Calculated properties

| crystal | symmetry | theory | mean interband ε″ (800–2500 nm) |
|---|---|---|---|
| Hf2TiRu | P4/mmm, tetragonal | r²SCAN | 32 |
| Ti5VC6 | C2/m | r²SCAN | 13 |
| Au4Ge | Cmmm | r²SCAN | 24 |
| Y2IrAl4Ge2 | I4/mmm, tetragonal | r²SCAN | 20 |
| V2WAl | P4/mmm, tetragonal | r²SCAN | 37 |
| Mg3Cu5 | P4/mmm, tetragonal | r²SCAN | 18 |
| Ti2Rh3Ir3 | Pmmm, orthorhombic | r²SCAN | 38 |
| Zr3PbO | Cmcm, orthorhombic | r²SCAN | 34 |
| Y2NiAl8 | P4/mmm, tetragonal | r²SCAN | 23 |
| UCo2Ge2 | I4/mmm, tetragonal | r²SCAN | 24 |
| Zr4Ru3Ir | Pmmm, orthorhombic | r²SCAN | 33 |
| SrSn | Cmcm, orthorhombic | r²SCAN | 5.5 |
| SmIrIn2 | Cmcm, orthorhombic | r²SCAN | 25 |
| Sc4AuC2Bi | P-6m2, hexagonal | r²SCAN | 23 |
| V3NiIr2 | Cmmm, orthorhombic | r²SCAN | 48 |
| YSnS | P4/nmm, tetragonal | r²SCAN | 3.0 |